Cu2GeTe3 (copper germanium telluride) [#8] / DFT-HSE06 / theoretical band gap 0.0 eV
YAlO3 (yttrium orthoaluminate) [#62], Ti dopant on an Al site, sublattice concentration 1/8 / DFT-HSE06 / theoretical width of the largest electronic gap close to EF 3.306 eV / theoretical energy gap between occupied and unoccupied states 2.801 eV / net spin magnetic moment per cell 1 μ_B / maximum site-projected spin moment 0.714 μ_B
NiSi2 (nickel disilicide) [#225] / r2SCAN+rVV10 / N(E) within ~0.2 eV of EF 0.272 states/eV per atom / ⟨vF⟩ 6.595 10⁵ m/s
Co2 Mn1 Ta1 [#225], (110) slab, 4.2 Å thick layer / HISS (remark: doubtful: the result may owe much to the strain of another method's geometry) / E_vac − EF 4.8 eV
Al3 Mo1 Nb1 Ti3 [#99], Ga dopant on an Al site (next to 4 Al, 4 Nb and 4 Ti), sublattice concentration 1/12 / DFT-PBEsol / N(E) within ~0.4 eV of EF 0.935 states/eV per atom
Mn4CoNiAl2 [P-4m2] / SOGGA (remark: doubtful) / N(E) within ~0.4 eV of EF 0.730 states/eV per atom / spin polarization P close to the Fermi level 15.68 % / maximum site-projected spin moment 2.572 μ_B
Rh3 W1 [#194], Re dopant on a W site, x_Re = 16.7% / r2SCAN+SOC / N(E) within ~0.4 eV of EF 0.750 states/eV per atom
Au1 Ca1 La1 Sn1 [#216], neutral Au on the La site, 32-atom cell, chemical potentials of the pure elements / DFT-r2SCAN (remark: doubtful) / defect formation enthalpy ΔHf 2.2 eV
Ba1 O6 Rh1 Ta1 [#149] / HLE17 / maximum site-projected spin moment 1.002 μ_B
As1 In4 N2 Sb1 [#25], neutral As vacancy defect, 32 atoms per supercell / r2SCAN+SOC / N(E) within ~0.4 eV of EF 0.155 states/eV per atom
Al1 In1 Se2 [#62] / DFT-HSE06 / theoretical band gap 1.4 eV
Cu1 F6 Li1 Na1 [#149], (11-20) slab, 7.5 Å thick layer / DFT-r2SCAN / average nearest-neighbor distance 1.874 Å / slab thickness d between the centres of the outermost atoms 6.910 Å / separation of the closest pair of atoms 1.745 Å
MgSc3Ni8 [Cm], Co substituting for Ni (site 1 of 4), 1 in 24 / DFT-HSE06 (remark: doubtful: the cells may be in different spin or electronic states, so their differences needn't come from the stated change) / N(E) within ~0.4 eV of EF 0.436 states/eV per atom
S4 Se3 Zn7 [#146], Br dopant on a Se site, sublattice concentration 1/6 / DFT-PBEsol / ΔE_sub 1.6 eV
Ge2 Mn2 Zr1, (100)-oriented film, ~8 Å thick, indexed on the ordered crystal's axes, outermost Mn replaced by Ti / DFT-PBEsol / theoretical band gap 0.0 eV
InSb3S6 [Cmc21], sheet, 1 layer / sX-LDA / electron affinity χ 4.6 eV